First-principles data

r2SCAN with a full core hole predicts that an O atom (neighbours Ga at 1.92 Å (which has 5 O), In at 2.12 Å (6 O), In at 2.17 Å (5 O)) in amorphous oxide of In and Ga in the atomic ratio 2:1 (defect-free, melt-quenched sample 7, broadened by 1 eV, energy scale aligned to the experimental peak of ZnO) (remark: such values missed their lab check; a learned potential made the glass) has an onset of the O K-edge absorption (where the cross-section reaches 0.25 Mb) of 531.32 eV, a centroid of the O K-edge absorption (over 528 to 548 eV) of 538.60 eV, a peak energy of the O K-edge absorption (1st of 4 peaks) of 533.5 eV, a peak energy of the O K-edge absorption (2nd of 4 peaks) of 536.7 eV, a peak energy of the O K-edge absorption (3rd of 4 peaks) of 540.7 eV and a peak energy of the O K-edge absorption (4th of 4 peaks) of 546.8 eV.

RPBE + harmonic transition-state theory on rescaled rev-vdW-DF2 geometries and vibrations predicts that outward diffusion of N at the ferromagnetic Ni(111) surface (N adlayer at 4.2 at./nm² (2 at./cell), only the most weakly held atom starting below the surface, from its energetically preferred site within a depth of 2.15 Å to its preferred surface site) (remark: not checked against measurements; the saddle leads to a state with another adatom moved) has a log10 of the rate constant in s⁻¹ (200 °C) of 7.9, a log10 of the rate constant in s⁻¹ (300 °C) of 8.9 and a log10 of the rate constant in s⁻¹ (400 °C) of 9.5.

PBEsol ΔSCF on r2SCAN+rVV10 geometries predicts that a surface Pt atom (bonded to 9 Pt, and to N of the adsorbate; 0.1 Å above the adsorbate-free surface's top heavy atom) beside reacted N2O (split into N2 (on Pt) and O (on Pt)) on bare Pt(111) (coverage 0.94 per nm²) (remark: other products may be lower) has a core-level Pt 4f7/2 binding energy (from the Fermi level, calibrated to one measured line) of 71.52 eV and a core-level Pt 4f7/2 binding-energy shift (relative to the substrate's own line) of 0.46 eV.

r2SCAN+rVV10 predicts that (0001)-oriented wurtzite Al0.67Sc0.33N between shorted (111)-oriented platinum electrodes (8 cation planes thick, ordered alloy with zigzag chains of the rarer cation, fcc Pt strained to fit the film, single domain, with In in place of all the outermost cations at its top interface, polarized away from the top interface, planes counted from the interface that the polarization points away from) (remark: not checked against measurements; an interface reacted) has an out-of-plane polar cation-anion offset in cation plane 1 of 0.94 Å, an out-of-plane polar cation-anion offset in cation plane 2 of 0.44 Å, an out-of-plane polar cation-anion offset in cation plane 3 of 0.48 Å, an out-of-plane polar cation-anion offset in cation plane 4 of 0.49 Å, an out-of-plane polar cation-anion offset in cation plane 5 of 0.49 Å and an out-of-plane polar cation-anion offset in cation plane 6 of 0.48 Å.

r2SCAN+rVV10 predicts that the band of the C-C stretch of CH2 bonded to two C (mixed with the bend of CH bonded to two C and Ir; rock of CH2 bonded to two C; the 3rd highest in wavenumber of 4 such; one mode per cell) at the reacting site after the step O-H* + Ir(EtCp)(cod) → O-Ir(cod)* + EtCpH (cod = 1,5-cyclooctadiene) on α-cristobalite SiO2(101) with 4.9 single silanols per nm² (1.6 nm² cell) (remark: such values missed their lab check in r2SCAN+rVV10; the product may have lower forms) has a harmonic wavenumber of 889 cm-1 and a harmonic wavenumber with D in place of H of 751 cm-1.

HSE06-D3(BJ) gives the band of the Al-N stretch of NH2 bonded to Al and Hf (mixed with the antisymmetric Al-N stretch of NH bonded to three Al; one mode per cell) at the reacting site after the step N-H* + HfCl4 → N-HfCl3* + HCl on AlN(10-10) passivated with one NH2 group on every outermost Al and one H atom on every outermost N (0.9 nm² per periodic cell) (remark: the product may have lower forms) a harmonic wavenumber of 630 cm-1.

r2SCAN ΔSCF on r2SCAN+rVV10 geometries gives a surface W atom (bonded to H and 10 W; level with the adsorbate-free surface's top heavy atom; one of 2 alike) beside the adsorbed product of the step H2O → OH* + H* (H2O dissociates at a bond to H) on clean W(110) surface (surface concentration Γ = 0.88 nm⁻²) (remark: its lab check passed, but had no case like this; the product may have lower forms) a core-level W 4f7/2 binding energy (from the Fermi level, calibrated to one measured line) of 31.17 eV, a core-level W 4f7/2 binding-energy shift (relative to the substrate's own line) of -0.22 eV, an initial-state part of the W 4f7/2 shift (relative to the substrate's own line) of -0.08 eV and a final-state (screening) part of the W 4f7/2 shift (relative to the substrate's own line) of -0.14 eV.

rev-vdW-DF2 gives S in place of one Si atom 5.6 Å below the Si-terminated ZrSi2(021) surface (axes c < a < b) (remark: this method missed its lab check on pure metals) a substitution energy (S taken from gaseous H2S minus H2, Si returned to solid Si) of -0.05 eV.

LDA on r2SCAN+rVV10 geometries gives the short-circuited Co(0001)/Pca2_1-HfO2(111)/Co(0001) heterostructure (film thickness: 6 cation planes, electrodes: hcp Co strained to the film, interfaces: abrupt, single domain, P reference: cubic fluorite) (remark: not checked against measurements; an electrode reconstructed) an out-of-plane electric field in the film (negative if it opposes the polarization) of 0.6 MV/cm.

optB88-vdW//rev-vdW-DF2 predicts that Co(iPr-amd)2 adsorbed on Co/Si-terminated CoSi(100) precovered with 14.1 Si per nm² (1.56 nm² cell, iPr-amd: N,N'-diisopropylacetamidinate) (remark: the same calculation in rev-vdW-DF2 missed its lab check on clean surfaces; close to its periodic image, so may depend on the cell's size; the clean surface was searched harder than the layer; it binds differently on the clean surface) has a change in adsorption energy from the clean surface (positive if weaker) of 1.86 eV.

r2SCAN+rVV10 predicts that a lone Cu adatom at a step of Nb(110) whose edge runs along a close-packed row (remark: this method missed its lab check on metal adatoms; the slab's magnetism may be an artefact) has an adsorption energy at the step's foot, from the free atom (negative if bound) of -4.265 eV.

DFT-HSE06 gives P on O's site in bixbyite In2O3 in Ia-3 (charge +2, spin 1/2, about C1 symmetry, nucleus: O with 4 In at 2.13 to 2.24 Å, 3.55 Å from the atom with the most spin) (remark: this charge is never the stable one) an isotropic ¹⁷O hyperfine coupling a of -11.0 MHz, an axial ¹⁷O hyperfine coupling b (A∥ = a + 2b) of -5.06 MHz, a quadrupole coupling eQVzz/h of ¹⁷O of 1.63 MHz, a field-gradient asymmetry η of 0.41, a net spin on the atom (in its Voronoi cell) of 0.033 electrons and a net s spin on the atom (in its PAW sphere) of 0.002 electrons.

ωB97M-V/C-PCM//B3LYP-D4 gives the Zn-O bond-breaking reaction between HF and Zn(OH)(H2O)2-OZn(OH)(H2O)2 in water (model cluster for oxides of In, Ga, Zn or Sn, including IGZO and ITO) (+3 explicit H₂O, c(etchant) = 1 mol/L, metal first coordinates the entering group, alternative to the most favorable path found) (remark: this method missed its lab check; the metal has fewer neighbors than in many solids, so may react far more easily than its film; the metal may hold too few waters; ωB97M-V's barriers on metals are below measured ones; forms with a further bridge, which can be much lower, were left out) a Gibbs energy barrier at 25 °C (largest rise from the reactants or any minimum reached first) of 32.4 kJ/mol.

a collision-limit estimate on ωB97M(2)//PBE0-D3(BJ) with Lindemann falloff predicts that the gas-phase reaction cyclo[CH2CH2CHCHCHCHCHCH] → cyclo[CH2CHCHCHCHCHCHCH] + H (remark: not checked against measurements) has a log10 of an upper bound on the rate constant in s⁻¹ (300 °C, in 100 Pa of N2) of -5.7.

HSE06 + one-dimensional multiphonon theory predicts that C on N's site next to a vacancy of N in beta-Si3N4 in P63/m (on the N site with 3 Si neighbours at a mean 1.73 Å and the N site with 3 Si neighbours at a mean 1.74 Å, net spin 0 μB at charge 0 and 1 μB at charge -1) (remark: one vibration describes it poorly; from an extrapolated curve; such values missed their lab check badly, and real capture can be far faster) has a direct multiphonon capture cross-section at 300 K (electron capture at charge 0) of 4.4e-16 cm², a direct multiphonon capture cross-section at 150 K (electron capture at charge 0) of 3.3e-16 cm², a direct multiphonon capture cross-section at 450 K (electron capture at charge 0) of 5.6e-16 cm², a direct multiphonon capture coefficient at 300 K (electron capture at charge 0) of 6.1e-09 cm³/s and an activation energy of the capture cross-section near 300 K (electron capture at charge 0) of 0.02 eV.

PBE0-D3(BJ) on r2SCAN+rVV10 geometries predicts that the reaction Si-O + CH3OH → Si-OCH3 + H-O of one molecule with one Si-O bond in phosphosilicate glass with one P to eight Si (modelled as Si32P4O74) (at one 1.61 Å bond picked as typical, with the attacked Si bonded to 4 O, and the leaving O to 2 Si at an angle of 162° to the bond) (remark: not checked against measurements; the glass is a bond-switching model) has an energy of the molecule beside the bond before it reacts (relative to the free gas and the empty glass) of -0.41 eV.

RPBE on r2SCAN geometries predicts that Mo impurity in Ni3Si in Pm-3m (chemical potentials bounded by the elemental phases or spontaneous vacancy formation, competing compounds not considered) (remark: not checked against measurements) has an equilibrium activation energy of diffusion as an interstitial, from its most stable site (Ni-rich) of 5.48 eV and an equilibrium activation energy of diffusion as an interstitial, from its most stable site (Si-rich) of 4.69 eV.

rev-vdW-DF2 predicts that CH3CHOH adsorbed on Mo(110) already carrying 1.7 C6H6 adsorbates per square nanometre (slab cell with a surface area of 1.75 nm²) has a O-H bond length within the adsorbate of 0.98 Å.

r2SCAN molecular dynamics predicts that the recoil ejection of O from the surface of uncovered amorphous HfO2 surface (single recoil event of 11.13 eV, O knocked outward at 0° to the surface normal, starting 1.21 Å below the highest atom, 3 O-Hf bonds to the substrate, 1.19 nm² supercell at 0 K) (remark: a learned potential made the glass) has a force pulling the O back (at 4.74 fs) of 4.74 eV/Å, a force pulling the O back (at 10.08 fs) of 6.00 eV/Å, a force pulling the O back (at 15.48 fs) of 5.30 eV/Å, a force pulling the O back (at 23.62 fs) of 2.59 eV/Å, a force pulling the O back (at 34.92 fs) of 1.27 eV/Å and a force pulling the O back (at 45.81 fs) of 0.92 eV/Å.

RPBE//rev-vdW-DF2 predicts that NO/HfN(100) with mixed Hf/N termination (remark: the same calculation in rev-vdW-DF2 missed its lab check) has an adsorption energy (negative if bound) of -2.39 eV and a formation energy (against NH3(g), H2O(g) and H2(g)) of 1.70 eV.

HSE06 on r2SCAN geometries predicts that a hydroxyl's O at interstitial H (charge -1; with two electrons trapped on metals) in amorphous indium gallium zinc oxide with an atomic ratio of In:Ga:Zn = 5:1:6 (remark: such values missed their lab check; a learned potential made the glass; most sites may ionize in a larger cell; some sites aren't minima in HSE06; most sites include a lasting rearrangement of the glass; most sites are probably less stable than at charge +1) has a size of the quadrupole coupling C_Q of ¹⁷O (mean over the 8 sites where it's bonded to 1 In and 1 Zn) of 6.02 MHz and a size of the quadrupole coupling C_Q of ¹⁷O (mean over the 7 sites where it's bonded to 1 In and 2 Zn) of 5.48 MHz.

DFT-r2SCAN predicts that a B_Si-Co_i pair in diamond cubic Si (charge 0, C3v symmetry, local vibrational mode: the highest of 2, mainly a stretch of Si-B) has a share of the mode's kinetic energy (on the defect's B) of 0.87, a share of the mode's kinetic energy (on a Si 2.09 Å from the defect's B) of 0.09 and an angle of the motion from a ⟨111⟩ direction (for the defect's B) of 0 degrees.

PBEsol ΔSCF on r2SCAN+rVV10 geometries gives a surface Si atom (bonded to 4 Ni and Si, and to N of the adsorbate; level with the adsorbate-free surface's top heavy atom) beside intact adsorbed SiH3(NMe2) on bare Pnma-NiSi(010) (shortest cell edge along b) (surface concentration Γ = 0.89 nm⁻²) (remark: its lab check passed, but had no case like this; the thin slab distorts; the surface is metastable, as it has a lower form) a core-level Si 2p3/2 binding energy (from the Fermi level, calibrated to one measured line) of 100.34 eV and a core-level Si 2p3/2 binding-energy shift (relative to the substrate's own line) of 0.57 eV.

r2SCAN+rVV10 gives the reaction Ga-O + CH3OH → Ga-OCH3 + H-O of one molecule with one Ga-O bond in amorphous-phase InGaZnO4 (breaking one 1.84 Å bond, chosen for its low saddle-point energy, between an attacked Ga with 4 O ligands and a leaving O linking 3 Ga at 114° and 152° to the bond) (remark: not checked against measurements; a learned potential made the glass; the search is unsure in glasses with a metal) an energy of the molecule beside the bond before it reacts (relative to the free gas and the empty glass) of 0.35 eV.